Relaxed structures from a DFT study of interstitial B at the Lomer edge dislocation in C (Fd-3m)

They can include metastable forms and reference structures, such as a clean host or a free molecule. Learned potentials proposed many of the starting structures, and made any amorphous part.

The host after the guest has left (C560), relaxed in r2SCAN:
560
Lattice="12.608 -12.6352 -1.2587 12.6073 12.6352 1.2585 0 0 10.0687" pbc="T T T"
C 12.615 -11.27 0.005
C 13.985 -10.374 0.004
C 11.472 -10.339 0
C 12.905 -7.665 -0.001
C 15.445 -7.676 0.003
C 7.973 -7.578 -0.007
C 10.431 -7.637 -0.004
C 11.679 -6.761 -0.003
C 14.183 -6.766 -0.001
C 16.752 -6.763 0.004
C 9.218 -6.747 -0.005
C 5.485 -4.232 0
C 7.96 -4.232 -0.002
C 10.389 -4.133 -0.003
C 12.851 -4.068 -0.005
C 15.4 -4.025 -0.01
C 18.048 -3.964 -0.013
C 6.722 -3.432 0
C 4.317 -3.303 0.002
C 9.128 -3.304 -0.002
C 11.544 -3.188 -0.004
C 14.041 -3.141 -0.009
C 16.627 -3.065 -0.025
C 19.474 -3.107 -0.035
C 22.088 -3.101 0.041
C 5.923 -0.843 0.003
C 7.519 -0.844 0.002
C 0.998 -0.467 0.008
C 3.504 -0.539 0.005
C 9.938 -0.54 0
C 12.444 -0.466 -0.005
C 14.967 -0.417 -0.018
C 21.06 -0.363 -0.019
C 23.692 -0.421 0.011
C 20.724 -4.046 0.091
C 13.962 -2.248 1.248
C 16.574 -2.181 1.23
C 19.396 -2.093 1.207
C 15.121 -1.301 1.24
C 17.774 -1.204 1.196
C 15.912 1.43 1.233
C 20.415 1.649 1.24
C 18.239 1.65 1.231
C 14.575 2.3 1.247
C 16.981 2.427 1.239
C 21.674 2.423 1.249
C 19.328 2.601 1.236
C 12.474 -12.157 1.265
C 14.068 -9.478 1.262
C 11.559 -9.445 1.257
C 12.865 -8.562 1.258
C 15.414 -8.59 1.262
C 10.395 -8.509 1.254
C 6.722 -5.905 1.254
C 9.218 -5.899 1.254
C 11.679 -5.877 1.255
C 14.184 -5.857 1.255
C 16.754 -5.837 1.26
C 19.342 -5.84 1.284
C 5.472 -5.069 1.257
C 7.972 -5.069 1.256
C 10.428 -5.005 1.255
C 12.898 -4.965 1.254
C 15.439 -4.936 1.252
C 18.044 -4.889 1.262
C 6.721 -2.622 1.259
C 4.381 -2.436 1.262
C 9.062 -2.436 1.258
C 11.456 -2.294 1.254
C 22.113 -2.191 1.281
C 5.637 -1.671 1.261
C 7.805 -1.671 1.26
C 3.322 -1.429 1.264
C 10.121 -1.429 1.257
C 12.589 -1.354 1.252
C 23.543 -1.308 1.274
C 20.901 -1.212 1.251
C 5.172 1.199 1.265
C 8.27 1.198 1.264
C 2.54 1.319 1.264
C 10.902 1.317 1.26
C 13.433 1.367 1.251
C 22.742 1.425 1.255
C 6.721 2.087 1.267
C 3.98 2.197 1.265
C 9.464 2.193 1.266
C 12.065 2.26 1.26
C 5.43 4.924 1.268
C 8.024 4.915 1.276
C 10.617 4.944 1.278
C 13.149 4.969 1.264
C 15.62 5 1.254
C 18.078 5.059 1.25
C 9.323 5.844 1.291
C 6.729 5.868 1.276
C 11.876 5.862 1.273
C 14.373 5.875 1.261
C 16.833 5.89 1.255
C 19.329 5.894 1.253
C 15.664 8.502 1.262
C 10.688 8.594 1.289
C 13.211 8.564 1.271
C 14.511 9.446 1.266
C 12.024 9.486 1.276
C 12.612 -11.27 2.521
C 13.985 -10.373 2.521
C 11.471 -10.337 2.517
C 12.905 -7.665 2.516
C 15.446 -7.676 2.521
C 7.972 -7.578 2.51
C 10.431 -7.638 2.513
C 11.68 -6.761 2.514
C 14.185 -6.765 2.515
C 16.753 -6.765 2.523
C 9.218 -6.747 2.512
C 5.483 -4.232 2.517
C 7.96 -4.232 2.515
C 10.391 -4.133 2.513
C 12.855 -4.068 2.51
C 15.402 -4.025 2.506
C 18.02 -3.955 2.515
C 6.721 -3.432 2.517
C 4.314 -3.303 2.519
C 9.129 -3.304 2.515
C 11.547 -3.188 2.512
C 14.05 -3.143 2.506
C 16.639 -3.079 2.498
C 22.029 -3.088 2.546
C 19.342 -2.998 2.515
C 5.923 -0.843 2.52
C 7.519 -0.844 2.519
C 0.991 -0.468 2.525
C 3.501 -0.54 2.523
C 9.94 -0.54 2.517
C 12.449 -0.467 2.511
C 14.981 -0.418 2.497
C 23.674 -0.423 2.527
C 17.6 -0.318 2.469
C 21.058 -0.322 2.513
C 5.004 0.32 2.523
C 8.438 0.319 2.521
C 2.4 0.433 2.523
C 11.041 0.432 2.517
C 13.573 0.481 2.507
C 16.087 0.549 2.487
C 22.564 0.541 2.516
C 18.524 0.837 2.493
C 20.128 0.833 2.504
C 6.722 3.013 2.528
C 4.045 3.103 2.524
C 9.4 3.097 2.528
C 11.984 3.154 2.522
C 14.489 3.194 2.509
C 16.916 3.298 2.501
C 21.739 3.293 2.509
C 19.328 3.418 2.5
C 5.412 3.989 2.528
C 8.034 3.983 2.533
C 10.643 4.036 2.532
C 13.186 4.073 2.519
C 15.653 4.13 2.509
C 18.089 4.221 2.505
C 20.568 4.22 2.507
C 16.834 6.738 2.515
C 11.878 6.77 2.535
C 14.375 6.758 2.522
C 15.625 7.631 2.519
C 10.633 7.684 2.546
C 13.159 7.667 2.529
C 14.596 10.341 2.525
C 12.096 10.384 2.532
C 13.462 11.279 2.527
C 20.657 -3.969 2.562
C 9.324 6.769 2.561
C 8.058 7.705 2.582
C 17.742 -1.173 3.736
C 15.904 1.443 3.749
C 12.475 -12.157 3.781
C 14.067 -9.478 3.779
C 11.559 -9.445 3.775
C 12.865 -8.561 3.775
C 15.415 -8.588 3.781
C 10.395 -8.508 3.773
C 6.721 -5.905 3.771
C 9.217 -5.899 3.771
C 11.678 -5.877 3.771
C 14.181 -5.857 3.771
C 16.748 -5.832 3.781
C 19.327 -5.819 3.805
C 5.471 -5.069 3.774
C 7.972 -5.069 3.772
C 10.427 -5.005 3.771
C 12.896 -4.965 3.769
C 15.433 -4.935 3.769
C 18.028 -4.879 3.787
C 6.72 -2.622 3.776
C 4.379 -2.436 3.778
C 9.062 -2.436 3.774
C 11.454 -2.294 3.77
C 13.958 -2.247 3.762
C 16.557 -2.172 3.75
C 22.086 -2.181 3.798
C 19.316 -2.052 3.785
C 5.636 -1.671 3.778
C 7.805 -1.672 3.776
C 3.32 -1.429 3.781
C 10.12 -1.429 3.774
C 12.588 -1.354 3.767
C 15.116 -1.299 3.755
C 23.531 -1.306 3.788
C 20.891 -1.188 3.782
C 5.172 1.2 3.783
C 8.27 1.199 3.782
C 2.539 1.319 3.782
C 10.901 1.318 3.778
C 13.433 1.369 3.767
C 22.742 1.431 3.774
C 18.237 1.672 3.754
C 20.412 1.663 3.765
C 6.721 2.089 3.786
C 3.98 2.198 3.783
C 9.462 2.195 3.784
C 12.065 2.261 3.777
C 14.573 2.305 3.762
C 16.977 2.437 3.758
C 21.673 2.429 3.77
C 19.327 2.615 3.76
C 5.428 4.923 3.79
C 8.019 4.918 3.798
C 10.611 4.95 3.798
C 13.146 4.97 3.781
C 15.619 5.001 3.771
C 18.078 5.059 3.767
C 6.723 5.864 3.8
C 9.31 5.856 3.81
C 11.87 5.865 3.791
C 14.371 5.876 3.778
C 16.832 5.89 3.771
C 19.329 5.894 3.77
C 15.66 8.503 3.779
C 10.656 8.603 3.801
C 13.198 8.566 3.787
C 14.503 9.447 3.783
C 12.003 9.489 3.791
C 12.614 -11.269 5.038
C 13.985 -10.373 5.038
C 11.472 -10.336 5.035
C 12.903 -7.665 5.032
C 15.444 -7.673 5.04
C 7.972 -7.577 5.028
C 10.43 -7.637 5.03
C 11.678 -6.761 5.03
C 14.181 -6.766 5.032
C 16.751 -6.754 5.045
C 9.218 -6.746 5.03
C 5.482 -4.232 5.033
C 7.958 -4.232 5.032
C 10.388 -4.133 5.03
C 12.847 -4.068 5.026
C 15.385 -4.023 5.022
C 17.99 -3.933 5.046
C 6.72 -3.432 5.034
C 4.313 -3.303 5.036
C 9.127 -3.304 5.032
C 11.542 -3.188 5.028
C 14.038 -3.141 5.022
C 16.607 -3.068 5.017
C 5.922 -0.843 5.037
C 7.518 -0.844 5.036
C 0.991 -0.467 5.041
C 3.501 -0.539 5.039
C 9.938 -0.54 5.034
C 12.443 -0.465 5.026
C 14.964 -0.409 5.01
C 23.673 -0.421 5.042
C 17.534 -0.271 4.974
C 21.063 -0.31 5.035
C 5.003 0.32 5.04
C 8.437 0.319 5.038
C 2.399 0.433 5.04
C 11.04 0.432 5.033
C 13.568 0.482 5.022
C 22.567 0.548 5.035
C 16.071 0.565 4.997
C 18.508 0.849 5.011
C 20.124 0.837 5.025
C 6.721 3.017 5.048
C 4.045 3.105 5.043
C 9.398 3.102 5.047
C 11.982 3.156 5.04
C 14.485 3.197 5.025
C 16.913 3.303 5.021
C 21.738 3.295 5.03
C 19.328 3.423 5.024
C 5.411 3.993 5.049
C 13.183 4.076 5.035
C 15.651 4.133 5.027
C 18.088 4.224 5.025
C 20.568 4.222 5.027
C 16.832 6.738 5.032
C 14.371 6.759 5.038
C 15.622 7.632 5.036
C 13.152 7.67 5.044
C 14.592 10.341 5.041
C 12.085 10.385 5.047
C 13.457 11.28 5.042
C 20.625 -3.919 5.11
C 22.015 -3.074 5.069
C 19.269 -2.95 5.09
C 8.031 3.991 5.054
C 10.638 4.043 5.05
C 9.301 6.8 5.073
C 11.869 6.776 5.05
C 10.614 7.696 5.06
C 8.012 7.757 5.089
C 17.659 -1.111 6.212
C 12.479 -12.157 6.298
C 14.067 -9.478 6.296
C 11.559 -9.444 6.293
C 12.865 -8.561 6.293
C 15.413 -8.588 6.298
C 10.396 -8.508 6.29
C 6.721 -5.905 6.289
C 9.216 -5.898 6.289
C 11.674 -5.877 6.288
C 14.172 -5.859 6.287
C 16.739 -5.816 6.308
C 19.323 -5.775 6.346
C 5.471 -5.069 6.291
C 7.971 -5.069 6.29
C 10.424 -5.005 6.288
C 12.888 -4.965 6.286
C 15.413 -4.935 6.286
C 18.013 -4.824 6.322
C 6.72 -2.622 6.293
C 4.38 -2.436 6.295
C 9.059 -2.437 6.291
C 11.447 -2.294 6.287
C 13.937 -2.244 6.278
C 16.494 -2.154 6.258
C 22.099 -2.182 6.32
C 19.122 -1.919 6.331
C 5.636 -1.671 6.295
C 7.803 -1.672 6.293
C 3.322 -1.429 6.297
C 10.117 -1.429 6.291
C 12.579 -1.353 6.284
C 15.091 -1.294 6.268
C 23.542 -1.303 6.306
C 20.915 -1.158 6.304
C 5.171 1.2 6.3
C 8.269 1.199 6.299
C 2.54 1.319 6.298
C 10.9 1.318 6.294
C 13.429 1.37 6.284
C 22.744 1.431 6.293
C 15.892 1.452 6.266
C 18.233 1.672 6.275
C 20.409 1.656 6.288
C 6.72 2.09 6.303
C 3.98 2.198 6.3
C 9.462 2.195 6.301
C 12.064 2.261 6.293
C 14.569 2.308 6.279
C 16.973 2.439 6.277
C 21.672 2.426 6.29
C 19.326 2.613 6.284
C 5.426 4.936 6.313
C 8.014 4.935 6.319
C 10.605 4.961 6.313
C 13.145 4.971 6.297
C 15.617 5.002 6.289
C 18.077 5.06 6.286
C 6.72 5.892 6.325
C 9.295 5.881 6.328
C 11.868 5.869 6.306
C 14.37 5.876 6.294
C 16.831 5.891 6.289
C 19.328 5.894 6.288
C 15.659 8.503 6.295
C 10.647 8.609 6.317
C 13.196 8.567 6.302
C 14.502 9.447 6.299
C 11.999 9.491 6.306
C 7.972 -7.577 7.545
C 10.43 -7.637 7.548
C 11.678 -6.76 7.548
C 14.181 -6.765 7.55
C 9.218 -6.746 7.547
C 7.958 -4.232 7.549
C 10.384 -4.133 7.547
C 12.833 -4.068 7.544
C 15.338 -4.026 7.535
C 9.124 -3.304 7.549
C 11.534 -3.188 7.546
C 14.012 -3.143 7.54
C 16.509 -3.073 7.533
C 12.438 -0.465 7.545
C 14.949 -0.406 7.53
C 17.474 -0.257 7.477
C 21.091 -0.326 7.55
C 13.564 0.482 7.541
C 16.057 0.569 7.514
C 18.495 0.836 7.53
C 14.486 3.196 7.544
C 16.913 3.302 7.54
C 21.739 3.294 7.547
C 19.327 3.422 7.542
C 15.651 4.132 7.545
C 18.088 4.224 7.543
C 20.568 4.222 7.545
C 16.833 6.738 7.549
C 12.615 -11.27 7.556
C 13.985 -10.374 7.555
C 11.473 -10.337 7.553
C 12.903 -7.665 7.55
C 15.444 -7.674 7.555
C 16.749 -6.756 7.558
C 5.484 -4.232 7.551
C 17.891 -3.842 7.598
C 6.721 -3.432 7.551
C 4.317 -3.303 7.553
C 22.13 -3.089 7.605
C 5.923 -0.843 7.554
C 7.518 -0.844 7.553
C 0.997 -0.467 7.558
C 3.503 -0.539 7.556
C 9.936 -0.54 7.551
C 23.689 -0.42 7.561
C 5.004 0.32 7.556
C 8.437 0.319 7.555
C 2.401 0.433 7.557
C 11.038 0.432 7.551
C 22.576 0.544 7.555
C 20.127 0.816 7.55
C 6.721 3.018 7.563
C 4.044 3.105 7.559
C 9.398 3.102 7.561
C 11.982 3.156 7.554
C 5.411 3.996 7.565
C 8.033 3.993 7.568
C 10.639 4.043 7.563
C 13.184 4.075 7.552
C 9.303 6.821 7.603
C 11.874 6.775 7.564
C 14.374 6.759 7.554
C 15.624 7.632 7.553
C 10.628 7.698 7.576
C 13.158 7.669 7.56
C 8 7.821 7.642
C 14.596 10.341 7.557
C 12.095 10.386 7.563
C 13.461 11.28 7.558
C 18.767 -2.448 7.742
C 20.799 -3.884 7.778
C 19.903 -2.568 8.611
C 17.602 -1.225 8.619
C 12.48 -12.157 8.818
C 14.067 -9.478 8.813
C 11.559 -9.445 8.81
C 12.865 -8.561 8.81
C 15.414 -8.589 8.814
C 10.396 -8.509 8.806
C 6.722 -5.905 8.806
C 9.217 -5.898 8.806
C 11.676 -5.877 8.807
C 14.177 -5.858 8.808
C 16.746 -5.83 8.811
C 19.35 -5.818 8.826
C 5.472 -5.069 8.809
C 7.972 -5.069 8.807
C 10.425 -5.004 8.807
C 12.891 -4.965 8.806
C 15.422 -4.935 8.804
C 18.023 -4.857 8.815
C 6.721 -2.623 8.811
C 4.383 -2.436 8.813
C 9.059 -2.437 8.809
C 11.444 -2.294 8.806
C 13.926 -2.244 8.799
C 16.442 -2.159 8.766
C 22.234 -2.175 8.836
C 5.638 -1.671 8.812
C 7.804 -1.672 8.811
C 3.325 -1.429 8.815
C 10.116 -1.429 8.809
C 12.575 -1.355 8.804
C 15.074 -1.3 8.793
C 21.006 -1.288 8.772
C 23.58 -1.309 8.829
C 5.172 1.2 8.816
C 8.27 1.199 8.815
C 2.54 1.319 8.816
C 10.9 1.318 8.811
C 13.43 1.369 8.803
C 15.9 1.441 8.787
C 22.746 1.429 8.81
C 18.235 1.661 8.788
C 20.412 1.652 8.798
C 6.721 2.089 8.819
C 3.98 2.197 8.816
C 9.463 2.195 8.817
C 12.064 2.261 8.811
C 14.571 2.304 8.8
C 16.976 2.432 8.795
C 21.674 2.424 8.804
C 19.326 2.607 8.797
C 5.428 4.933 8.823
C 8.02 4.927 8.828
C 10.612 4.953 8.823
C 13.148 4.97 8.813
C 15.619 5.001 8.806
C 18.077 5.06 8.803
C 6.726 5.885 8.834
C 9.312 5.865 8.839
C 11.873 5.866 8.821
C 14.372 5.876 8.812
C 16.832 5.89 8.807
C 19.329 5.894 8.805
C 15.665 8.502 8.812
C 10.709 8.602 8.832
C 13.215 8.566 8.819
C 14.513 9.446 8.816
C 12.033 9.488 8.824
C 17.621 -0.366 9.986
C 16.076 0.545 10.032
C 18.526 0.812 10.027
C 20.131 0.809 10.043
C 5.004 0.32 10.074
C 8.438 0.319 10.072
C 2.401 0.433 10.075
C 11.04 0.432 10.068
C 13.568 0.481 10.061
C 22.573 0.534 10.064
C 6.722 3.015 10.078
C 4.045 3.103 10.075
C 9.4 3.099 10.077
C 11.984 3.154 10.072
C 14.488 3.194 10.062
C 16.915 3.297 10.056
C 21.739 3.293 10.062
C 19.328 3.418 10.055
C 5.411 3.991 10.078
C 8.035 3.987 10.082
C 10.642 4.038 10.08
C 13.185 4.074 10.07
C 15.653 4.13 10.062
C 18.089 4.221 10.059
C 20.568 4.22 10.06
C 16.835 6.738 10.067
C 9.34 6.764 10.111
C 11.886 6.77 10.085
C 14.378 6.758 10.073
C 15.627 7.631 10.071
C 10.649 7.684 10.095
C 13.165 7.667 10.079
C 14.605 10.341 10.075
C 12.125 10.386 10.083
C 13.472 11.278 10.078
C 8.108 7.706 10.151
